Calculated properties

crystal & space group & system & theory & theoretical bandgap energy [eV] \\
\hline
ordered Ba0.5Sr0.5Si2 & C2221 & - & GGA-PBE & 0.0 \\
ZrGeO4 & C2/m & (100) surface, 11.2 Å film & GGA-PBEsol & 3.4 \\